Calculated properties

At the ωB97X-D3(BJ) level, gaseous AlH2(iPr) (name: dihydrido(isopropyl)aluminium) shows a Al-H distance (center to ligand) of 1.591 Å, a Al-C distance (center to ligand) of 1.959 Å, a C-Al-H angle of 120 degrees and a H-Al-H angle of 119 degrees.
At the ωB97X-D3(BJ) level, gaseous AlH2(OH2) (name: aquadihydridoaluminium) shows a Al-H distance (center to ligand) of 1.610 Å, a Al-O distance of 2.073 Å, a H-Al-H angle of 117 degrees and a H-Al-O angle of 93 degrees.
According to ωB97X-D3(BJ), gaseous AlH2(OtBu) (name: (tert-butoxo)dihydridoaluminium) has a Al-H distance (center to ligand) of 1.578 Å, a Al-O distance of 1.689 Å, a H-Al-H angle of 123 degrees, a smallest H-Al-O angle of 116 degrees and a largest H-Al-O angle of 121 degrees.
At the ωB97X-D3(BJ) level, gaseous AlH(nPr)⁺ (singlet, cation of: hydrido(propyl)aluminium) shows a Al-H distance (center to ligand) of 1.553 Å, a Al-C distance (center to ligand) of 1.913 Å and a C-Al-H angle of 170 degrees.